rhombohedral FeRuBi2O6 in R3, No. 146, -2% biaxial strain in the (0001) plane by PBEsol -> cell parameter a 5.506 Å, length of lattice vector c 13.81 Å, density 9.216 g/cm³, nearest-neighbor distance averaged over all atoms 2.054 Å, minimum first-shell distance around Fe 1.954 Å, distance from iron to the furthest atom in its first coordination sphere 2.103 Å
orthorhombic Sn2La3Ca3 in Pmmm, No. 47 by PET-MAD-S 1.6 (machine-learned potential) -> compression modulus 38 GPa
trigonal Mn2CaSb2 in P-3m1, No. 164, -2.4% biaxial strain in the (0001) plane, other dimensions held by PBEsol -> net magnetization 0.00 μB/atom
TaNbN2 in Pmm2 by PBEsol -> distance from nitrogen to the furthest atom in its first coordination sphere 2.229 Å
Ti2W2RuCu3 in I4mm by MACE-MPA-0 (machine-learned potential) -> C44 73.31 GPa
ZnSiO3 in Cm by PBE (remark: doubtful: the result may have an error that comes from the set-up or the analysis) -> first-shell ⟨d⟩ at the Si site 1.836 Å
TaNbCN in R3m, +6.75% shear strain between [1-100] and [0001] by PBE -> DOS within ~0.2 eV of EF 0.300 states/eV per atom, mean Fermi speed 7.465 10⁵ m/s, E_strain 28.70 meV atom⁻¹, shearing stress (τ) 12.42 GPa
In8P3As5 in P2 by HSE06 -> calculated direct gap Eg,dir 0.733 eV
Sn5Si9 in R3m by MACE-MPA-0 (machine-learned potential) -> lowest optical-branch frequency at the BZ center (negative for an imaginary mode) 31.28 cm⁻¹
rhombohedral ordered In0.5Al0.5P0.5Sb0.5 in R3m, No. 160 by revPBE+D3(BJ) -> DOS within ~0.2 eV of EF 0.383 states/eV per atom
orthorhombic SnTiPb2O6 in Amm2, No. 38 by r2SCAN (remark: doubtful) -> hole effective mass mh* harmonically averaged over directions 0.668 m_0
ordered InTe0.5Se0.25S0.25, free-standing 2D crystal, -0.75% uniaxial strain along a shortest lattice vector by r2SCAN+rVV10 (remark: doubtful) -> electron affinity (EA) 4.21 eV